DFT results

PdLi2Sb in F-43m, r2SCAN-relaxed structure / r²SCAN + Boltzmann transport with a constant relaxation time (remark: this method missed its lab check on Hall coefficients for a constant mean free path) / ordinary weak-field Hall coefficient at 295 K (negative if electron-like): 2.22 ×10⁻¹⁰ m³/C
Ni4CaB in P6/mmm, r2SCAN-relaxed structure / HSE06 + Boltzmann transport with a constant relaxation time (remark: the same calculation in r2SCAN missed its lab check on Hall coefficients for a constant mean free path) / ordinary weak-field Hall coefficient at 295 K (negative if electron-like) (field along a): -2.87 ×10⁻¹⁰ m³/C / ordinary weak-field Hall coefficient at 295 K (negative if electron-like) (field along c): 1.13 ×10⁻¹⁰ m³/C / ordinary weak-field Hall coefficient at 295 K (negative if electron-like) (averaged over directions): -1.54 ×10⁻¹⁰ m³/C
LaRh2B2C in I4/mmm, r2SCAN structure / LAK + Boltzmann transport with a constant relaxation time (remark: the same calculation in r2SCAN missed its lab check on Hall coefficients for a constant mean free path) / ordinary weak-field Hall coefficient at 295 K (negative if electron-like) (field along a): 0.185 ×10⁻¹⁰ m³/C / ordinary weak-field Hall coefficient at 295 K (negative if electron-like) (field along c): 1.83 ×10⁻¹⁰ m³/C / ordinary weak-field Hall coefficient at 295 K (negative if electron-like) (averaged over directions): 0.734 ×10⁻¹⁰ m³/C
Ga3Zr2 in Fdd2, r2SCAN-optimized geometry with lattice parameters c < a < b / PBEsol + Boltzmann transport with a constant relaxation time (remark: the same calculation in r2SCAN missed its lab check on Hall coefficients for a constant mean free path) / ordinary weak-field Hall coefficient at 295 K (negative if electron-like) (field along a): 2.24 ×10⁻¹⁰ m³/C / ordinary weak-field Hall coefficient at 295 K (negative if electron-like) (field along b): 0.456 ×10⁻¹⁰ m³/C / ordinary weak-field Hall coefficient at 295 K (negative if electron-like) (field along c): 6.08 ×10⁻¹⁰ m³/C / ordinary weak-field Hall coefficient at 295 K (negative if electron-like) (averaged over directions): 2.92 ×10⁻¹⁰ m³/C
PbCdNa2 in F-43m, r2SCAN-relaxed structure / HSE06 + Boltzmann transport with a constant relaxation time (remark: the same calculation in r2SCAN missed its lab check on Hall coefficients for a constant mean free path) / ordinary weak-field Hall coefficient at 295 K (negative if electron-like): -52.9 ×10⁻¹⁰ m³/C
Bi2Ni in C2/m, relaxed using the r2SCAN functional, b the shortest axis and a the longest / LAK + Boltzmann transport with a constant relaxation time (remark: the same calculation in r2SCAN missed its lab check on Hall coefficients for a constant mean free path; the mean Hall coefficient's sign depends on the scattering that is assumed) / ordinary weak-field Hall coefficient at 295 K (negative if electron-like) (averaged over directions): 0.351 ×10⁻¹⁰ m³/C
TlMgLi2 in Fm-3m, r2SCAN-relaxed structure / r²SCAN + Boltzmann transport with a constant mean free path (remark: this method missed its lab check) / ordinary weak-field Hall coefficient at 295 K (negative if electron-like): 0.876 ×10⁻¹⁰ m³/C
Al3Zr3C5 in P63/mmc, r2SCAN-relaxed structure / LAK + Boltzmann transport with a constant relaxation time (remark: the same calculation in r2SCAN missed its lab check on Hall coefficients for a constant mean free path; so anisotropic that a polycrystal's value can lie far from the mean; numerically unsure, as it hardly conducts in one direction) / ordinary weak-field Hall coefficient at 295 K (negative if electron-like) (field along a): -6.54 ×10⁻¹⁰ m³/C / ordinary weak-field Hall coefficient at 295 K (negative if electron-like) (field along c): -5.19 ×10⁻¹⁰ m³/C / ordinary weak-field Hall coefficient at 295 K (negative if electron-like) (averaged over directions): -6.09 ×10⁻¹⁰ m³/C
Pd2NiTe2 in Ibam, r2SCAN-optimized geometry with lattice parameters c < a < b / LAK + Boltzmann transport with a constant mean free path (remark: the same calculation in r2SCAN missed its lab check; the mean Hall coefficient's sign depends on the scattering that is assumed) / ordinary weak-field Hall coefficient at 295 K (negative if electron-like) (field along a): 2.00 ×10⁻¹⁰ m³/C / ordinary weak-field Hall coefficient at 295 K (negative if electron-like) (field along b): -3.98 ×10⁻¹⁰ m³/C / ordinary weak-field Hall coefficient at 295 K (negative if electron-like) (field along c): -0.653 ×10⁻¹⁰ m³/C / ordinary weak-field Hall coefficient at 295 K (negative if electron-like) (averaged over directions): -0.876 ×10⁻¹⁰ m³/C
Hg3Sr in P63/mmc, r2SCAN-relaxed structure / r²SCAN with spin–orbit coupling + Boltzmann transport with a constant mean free path (remark: the same calculation in r2SCAN missed its lab check; a component's sign depends on the scattering that is assumed) / ordinary weak-field Hall coefficient at 295 K (negative if electron-like) (field along a): -3.87 ×10⁻¹⁰ m³/C / ordinary weak-field Hall coefficient at 295 K (negative if electron-like) (field along c): 1.67 ×10⁻¹⁰ m³/C / ordinary weak-field Hall coefficient at 295 K (negative if electron-like) (averaged over directions): -2.02 ×10⁻¹⁰ m³/C
lacunar spinel Nb4GaS8, r2SCAN-relaxed structure / HSE06 + Boltzmann transport with a constant mean free path (remark: the same calculation in r2SCAN missed its lab check) / ordinary weak-field Hall coefficient at 295 K (negative if electron-like): -9.41 ×10⁻¹⁰ m³/C
SnPdLu in P-62m, r2SCAN-relaxed structure / HSE06 + Boltzmann transport with a constant mean free path (remark: the same calculation in r2SCAN missed its lab check; so anisotropic that a polycrystal's value can lie far from the mean) / ordinary weak-field Hall coefficient at 295 K (negative if electron-like) (field along a): 1.12 ×10⁻¹⁰ m³/C / ordinary weak-field Hall coefficient at 295 K (negative if electron-like) (field along c): 26.3 ×10⁻¹⁰ m³/C / ordinary weak-field Hall coefficient at 295 K (negative if electron-like) (averaged over directions): 9.53 ×10⁻¹⁰ m³/C
TiOsSi in Ima2, r2SCAN structure, axes c < a < b / LAK + Boltzmann transport with a constant relaxation time (remark: the same calculation in r2SCAN missed its lab check on Hall coefficients for a constant mean free path; a component's sign depends on the scattering that is assumed; so anisotropic that a polycrystal's value can lie far from the mean) / ordinary weak-field Hall coefficient at 295 K (negative if electron-like) (field along a): -4.27 ×10⁻¹⁰ m³/C / ordinary weak-field Hall coefficient at 295 K (negative if electron-like) (field along b): 5.33 ×10⁻¹⁰ m³/C / ordinary weak-field Hall coefficient at 295 K (negative if electron-like) (field along c): -1.88 ×10⁻¹⁰ m³/C / ordinary weak-field Hall coefficient at 295 K (negative if electron-like) (averaged over directions): -0.272 ×10⁻¹⁰ m³/C
Nb3Sb in Pm-3n, r2SCAN-relaxed structure / r²SCAN with spin–orbit coupling + Boltzmann transport with a constant relaxation time (remark: the same calculation in r2SCAN missed its lab check on Hall coefficients for a constant mean free path; the mean Hall coefficient's sign depends on the scattering that is assumed) / ordinary weak-field Hall coefficient at 295 K (negative if electron-like): 1.56 ×10⁻¹⁰ m³/C
Ti2ZrH4 in Fd-3m, r2SCAN-relaxed structure / r²SCAN + Boltzmann transport with a constant mean free path (remark: this method missed its lab check; its Fermi surface is small, so slight doping could change this greatly; the bands' parts of the mean Hall coefficient nearly cancel, so unequal scattering could change even its sign) / ordinary weak-field Hall coefficient at 295 K (negative if electron-like): 44.8 ×10⁻¹⁰ m³/C
NiLaSb in P63/mmc, r2SCAN-relaxed structure / PBEsol + Boltzmann transport with a constant mean free path (remark: the same calculation in r2SCAN missed its lab check; the mean Hall coefficient's sign depends on the scattering that is assumed; so anisotropic that a polycrystal's value can lie far from the mean) / ordinary weak-field Hall coefficient at 295 K (negative if electron-like) (field along a): -6.84 ×10⁻¹⁰ m³/C / ordinary weak-field Hall coefficient at 295 K (negative if electron-like) (field along c): -0.521 ×10⁻¹⁰ m³/C / ordinary weak-field Hall coefficient at 295 K (negative if electron-like) (averaged over directions): -4.73 ×10⁻¹⁰ m³/C
Ni3InN in Pm-3m, r2SCAN structure / r²SCAN + Boltzmann transport with a constant relaxation time (remark: this method missed its lab check on Hall coefficients for a constant mean free path) / ordinary weak-field Hall coefficient at 295 K (negative if electron-like): 7.39 ×10⁻¹⁰ m³/C
β-ditantalum hydride, lattice parameters a < b < c / RPBE + Boltzmann transport with electron-phonon scattering (remark: the same calculation in r2SCAN missed its lab check on Hall coefficients for a constant mean free path) / ordinary weak-field Hall coefficient at 295 K (negative if electron-like) (field along a): 1.77 ×10⁻¹⁰ m³/C / ordinary weak-field Hall coefficient at 295 K (negative if electron-like) (field along b): 1.59 ×10⁻¹⁰ m³/C / ordinary weak-field Hall coefficient at 295 K (negative if electron-like) (field along c): 0.909 ×10⁻¹⁰ m³/C / ordinary weak-field Hall coefficient at 295 K (negative if electron-like) (averaged over directions): 1.42 ×10⁻¹⁰ m³/C / phonon-limited Hall mobility at 295 K (from the means over directions): 12 cm²/(V s)
Ni2LuSi2 in I4/mmm, r2SCAN-relaxed structure / r²SCAN with spin–orbit coupling + Boltzmann transport with a constant relaxation time (remark: the same calculation in r2SCAN missed its lab check on Hall coefficients for a constant mean free path) / ordinary weak-field Hall coefficient at 295 K (negative if electron-like) (field along a): 1.24 ×10⁻¹⁰ m³/C / ordinary weak-field Hall coefficient at 295 K (negative if electron-like) (field along c): -1.32 ×10⁻¹⁰ m³/C / ordinary weak-field Hall coefficient at 295 K (negative if electron-like) (averaged over directions): 0.387 ×10⁻¹⁰ m³/C
B2 OsHf, r2SCAN-relaxed structure / r²SCAN with spin–orbit coupling + Boltzmann transport with a constant relaxation time (remark: the same calculation in r2SCAN missed its lab check on Hall coefficients for a constant mean free path) / ordinary weak-field Hall coefficient at 295 K (negative if electron-like): 7.97 ×10⁻¹⁰ m³/C
Pt2ScSi in Cmcm, crystal structure from r2SCAN, cell edges a, c, b in order of increasing length / r²SCAN with spin–orbit coupling + Boltzmann transport with a constant relaxation time (remark: the same calculation in r2SCAN missed its lab check on Hall coefficients for a constant mean free path; a component's sign depends on the scattering that is assumed; so anisotropic that a polycrystal's value can lie far from the mean) / ordinary weak-field Hall coefficient at 295 K (negative if electron-like) (field along a): -3.06 ×10⁻¹⁰ m³/C / ordinary weak-field Hall coefficient at 295 K (negative if electron-like) (field along b): 2.32 ×10⁻¹⁰ m³/C / ordinary weak-field Hall coefficient at 295 K (negative if electron-like) (field along c): 2.21 ×10⁻¹⁰ m³/C / ordinary weak-field Hall coefficient at 295 K (negative if electron-like) (averaged over directions): 0.490 ×10⁻¹⁰ m³/C
palladium diantimonide (PdSb2) in Pa-3, r2SCAN-relaxed structure / HSE06 + Boltzmann transport with a constant relaxation time (remark: the same calculation in r2SCAN missed its lab check on Hall coefficients for a constant mean free path) / ordinary weak-field Hall coefficient at 295 K (negative if electron-like): 0.584 ×10⁻¹⁰ m³/C
AlPt3 in Pm-3m, r2SCAN-relaxed structure / r²SCAN with spin–orbit coupling + Boltzmann transport with a constant mean free path (remark: the same calculation in r2SCAN missed its lab check; the lattice has imaginary phonons at 295 K in one or more functionals) / ordinary weak-field Hall coefficient at 295 K (negative if electron-like): 2.17 ×10⁻¹⁰ m³/C
antiperovskite PbSc3B, r2SCAN-relaxed structure / r²SCAN + Boltzmann transport with a constant relaxation time (remark: this method missed its lab check on Hall coefficients for a constant mean free path; the mean Hall coefficient's sign depends on the scattering that is assumed) / ordinary weak-field Hall coefficient at 295 K (negative if electron-like): -26.0 ×10⁻¹⁰ m³/C
Bi2Pd3S2 in C2/m, r²SCAN geometry, cell setting with c < b < a / PBEsol + Boltzmann transport with a constant mean free path (remark: the same calculation in r2SCAN missed its lab check; so anisotropic that a polycrystal's value can lie far from the mean) / ordinary weak-field Hall coefficient at 295 K (negative if electron-like) (averaged over directions): 0.226 ×10⁻¹⁰ m³/C
PtZr6Sb2 in P-62m, r2SCAN-relaxed structure / r²SCAN with spin–orbit coupling + Boltzmann transport with a constant relaxation time (remark: the same calculation in r2SCAN missed its lab check on Hall coefficients for a constant mean free path; so anisotropic that a polycrystal's value can lie far from the mean) / ordinary weak-field Hall coefficient at 295 K (negative if electron-like) (field along a): -0.484 ×10⁻¹⁰ m³/C / ordinary weak-field Hall coefficient at 295 K (negative if electron-like) (field along c): 16.2 ×10⁻¹⁰ m³/C / ordinary weak-field Hall coefficient at 295 K (negative if electron-like) (averaged over directions): 5.09 ×10⁻¹⁰ m³/C
Mo3Y2Si4 in P21/c, r2SCAN-optimized geometry with lattice parameters c < a < b / r²SCAN + Boltzmann transport with a constant mean free path (remark: this method missed its lab check) / ordinary weak-field Hall coefficient at 295 K (negative if electron-like) (averaged over directions): -14.5 ×10⁻¹⁰ m³/C
AlB2-type Ga2Ca, r2SCAN-relaxed structure / r²SCAN with spin–orbit coupling + Boltzmann transport with a constant mean free path (remark: the same calculation in r2SCAN missed its lab check; the lattice has imaginary phonons at 295 K in one or more functionals; a component's sign depends on the scattering that is assumed) / ordinary weak-field Hall coefficient at 295 K (negative if electron-like) (field along a): 0.092 ×10⁻¹⁰ m³/C / ordinary weak-field Hall coefficient at 295 K (negative if electron-like) (field along c): 8.50 ×10⁻¹⁰ m³/C / ordinary weak-field Hall coefficient at 295 K (negative if electron-like) (averaged over directions): 2.90 ×10⁻¹⁰ m³/C
OsHfGe in P-62m, r2SCAN-relaxed structure / r²SCAN with spin–orbit coupling + Boltzmann transport with a constant relaxation time (remark: the same calculation in r2SCAN missed its lab check on Hall coefficients for a constant mean free path; a component's sign depends on the scattering that is assumed; so anisotropic that a polycrystal's value can lie far from the mean) / ordinary weak-field Hall coefficient at 295 K (negative if electron-like) (field along a): -0.071 ×10⁻¹⁰ m³/C / ordinary weak-field Hall coefficient at 295 K (negative if electron-like) (field along c): -19.0 ×10⁻¹⁰ m³/C / ordinary weak-field Hall coefficient at 295 K (negative if electron-like) (averaged over directions): -6.38 ×10⁻¹⁰ m³/C
HfWSi in Pnma, r2SCAN structure, axes b < a < c / PBEsol + Boltzmann transport with a constant mean free path (remark: the same calculation in r2SCAN missed its lab check; a component's sign depends on the scattering that is assumed) / ordinary weak-field Hall coefficient at 295 K (negative if electron-like) (field along a): -1.04 ×10⁻¹⁰ m³/C / ordinary weak-field Hall coefficient at 295 K (negative if electron-like) (field along b): -4.37 ×10⁻¹⁰ m³/C / ordinary weak-field Hall coefficient at 295 K (negative if electron-like) (field along c): -1.49 ×10⁻¹⁰ m³/C / ordinary weak-field Hall coefficient at 295 K (negative if electron-like) (averaged over directions): -2.30 ×10⁻¹⁰ m³/C
C14 Laves phase Au2K, r2SCAN-relaxed structure / LAK + Boltzmann transport with a constant mean free path (remark: the same calculation in r2SCAN missed its lab check) / ordinary weak-field Hall coefficient at 295 K (negative if electron-like) (field along a): -0.756 ×10⁻¹⁰ m³/C / ordinary weak-field Hall coefficient at 295 K (negative if electron-like) (field along c): -5.12 ×10⁻¹⁰ m³/C / ordinary weak-field Hall coefficient at 295 K (negative if electron-like) (averaged over directions): -2.21 ×10⁻¹⁰ m³/C
YPtP in P-6m2, r2SCAN structure / r²SCAN + Boltzmann transport with a constant relaxation time (remark: this method missed its lab check on Hall coefficients for a constant mean free path; a component's sign depends on the scattering that is assumed) / ordinary weak-field Hall coefficient at 295 K (negative if electron-like) (field along a): 0.232 ×10⁻¹⁰ m³/C / ordinary weak-field Hall coefficient at 295 K (negative if electron-like) (field along c): 15.0 ×10⁻¹⁰ m³/C / ordinary weak-field Hall coefficient at 295 K (negative if electron-like) (averaged over directions): 5.17 ×10⁻¹⁰ m³/C